DFT results

Q: What does HSE06 at r²SCAN's lattice give for a complex of N on the O site and Ca on the Hf site in monoclinic hafnium dioxide (charge +3, at a 3-fold site of O, C1 symmetry, local vibrational mode: the 2nd highest of 2) (remark: its lab check passed, but had no case like this; the structure may be metastable in r2SCAN; may lie within the host's longitudinal optical band)?
A: The harmonic wavenumber (96-site cell, one k-point) is 965 cm-1.

Task: estimate the r²SCAN+rVV10 result for the band of the symmetric N-H stretch of weakly hydrogen-bonded NH2 bonded to Hf and Si (the higher in wavenumber of 2 such; one mode per cell) at the reacting site before the step N-HfCl(NH2)2* + NH3 → N-Hf(NH2)3* + HCl (earlier: HfCl4 binds at N-H and loses Cl as HCl, then NH3 replaces the grafted group's Cl with NH2, releasing HCl (twice)) on β-Si3N4(0001) with 6.0 NH2 and 6.0 NH per nm² (1.5 nm² cell) (remark: such values missed their lab check in r2SCAN+rVV10).
Answer: harmonic wavenumber 3499 cm-1 and harmonic wavenumber with D in place of H 2530 cm-1

Q: What does r²SCAN+rVV10 give for the band of the rock of CH3 bonded to C (the highest in wavenumber of 3 such; one mode per cell) at the reacting site after the step O-HfCl3* + iPrOH → O-HfCl2(OiPr)* + HCl (earlier: HfCl4 binds at O-H and loses Cl as HCl) on α-cristobalite SiO2(101) with 4.9 single silanols per nm² (1.6 nm² cell) (remark: such values missed their lab check in r2SCAN+rVV10; the product may have lower forms)?
A: The harmonic wavenumber is 1183 cm-1 and the harmonic wavenumber with D in place of H is 1008 cm-1.

Q: What does RPBE at r²SCAN's lattice give for S on C's site next to Si on C's site in 4H-SiC (space group P63mc) (4H polytype, charge 0, C1 symmetry, local vibrational mode: the highest of 3, in a phonon gap) (remark: its lab check passed, but had no case like this)?
A: The harmonic wavenumber is 675 cm-1.

Q: What does rev-vdW-DF2 give for the band of the antisymmetric Si-C stretch of C bonded to four Si (mixed with the bend of SiH bonded to C and two Si; skeletal bend at C bonded to four Si; one mode per cell) at the reacting site after the step SiH2Cl2(g) → SiHCl2* + H* (at the two atoms of one dimer (bare Si and bare C)) on adsorbate-free Si(001)-(2x1) (2.4 nm² cell) (remark: the product may have lower forms; less sure, as it couples to atoms that were held)?
A: The harmonic wavenumber is 611 cm-1.

Task: estimate the r²SCAN result for a complex of Si on the Ga site and Li on the Ga site in monoclinic gallia (charge +1, at a 4-fold site of Ga, C1 symmetry, local vibrational mode: the highest of 3, mainly a stretch of O-Si) (remark: its lab check passed, but had no case like this).
Answer: harmonic wavenumber 980 cm-1, harmonic wavenumber (³⁰Si in place of ²⁸Si at the defect's Si) 969 cm-1 and harmonic wavenumber (¹⁸O in place of ¹⁶O at an O 1.60 Å from the defect's Si) 948 cm-1

Q: What does rev-vdW-DF2 give for the band of the Si-H stretch of SiH bonded to three Mo (one mode per cell) at the reacting site before the step SiH3* → SiH2* + H* (earlier: SiH4 dissociates at its bond to H) on uncovered (110) face of molybdenum (1.1 nm² cell) (remark: such values missed their lab check in r2SCAN+rVV10)?
A: The harmonic wavenumber is 2123 cm-1.

Q: What does PBEsol give for the band of the antisymmetric deformation of CH3 bonded to Si (6 modes per cell) at the reacting site before the step O-SiMe3* + ZnEt2 → O-ZnEt* + SiMe3Et (earlier: SiMe3(NMe2) binds at O-H and loses NMe2 as HNMe2) on hydroxylated α-Al2O3(0001), with 15.3 bridging OH per nm² (1.4 nm² cell) (remark: such values missed their lab check in r2SCAN+rVV10)?
A: The harmonic wavenumber (intensity-weighted mean) is 1419 cm-1.

Q: What does PBEsol at r²SCAN's lattice give for a complex of a P-on-In antisite defect and O on the P site in indium monophosphide (charge +3, C3v symmetry, local vibrational mode: the 2nd highest of 5 found about its light atoms, 2-fold degenerate)?
A: The harmonic wavenumber (64-site cell, one k-point) is 404 cm-1.

Task: estimate the RPBE at r²SCAN's lattice result for N on O's site next to a vacancy of La in hexagonal La2O3 (space group P-3m1) (charge +1, at a 4-fold site of O, C1 symmetry, local vibrational mode: the highest of 3) (remark: its lab check passed, but had no case like this).
Answer: harmonic wavenumber 1017 cm-1

Q: What does r²SCAN+rVV10 give for the band of the umbrella of GeH3 bonded to Si (2 modes per cell) at the reacting site after the step Ge2H6(g) → GeH3* + GeH3* (at the two atoms of one dimer (bare Si and bare Si)) on H/Si0.5Ge0.5(001)-(2×1) (covered except at the reacting site) (2.5 nm² cell) (remark: the product may have lower forms)?
A: The harmonic wavenumber (intensity-weighted mean) is 772 cm-1 and the harmonic wavenumber with D in place of H is 554 cm-1.

Q: What does r²SCAN+rVV10 give for the band of the Al-O stretch of O bonded to Al, Ga and In (mixed with the In-O stretch of O bonded to Al, Ga and In; the lower in wavenumber of 2 such; one mode per cell) at the reacting site after the step O-H* + O-AlMe2* → (O)2AlMe* + CH4 (earlier: AlMe3 monomer binds at O-H and loses Me as CH4) on amorphous InGaZnO4 with 6.9 OH per nm² (1.2 nm² cell) (remark: such values missed their lab check in r2SCAN+rVV10; one small patch, and a learned potential made the glass; noisy force constants; the product may have lower forms)?
A: The harmonic wavenumber is 573 cm-1 and the harmonic wavenumber with D in place of H is 564 cm-1.